Computed values

1. NbHfN2 (Pbcm): DFT (PBEsol) formation energy from the elements -1.57 eV per atom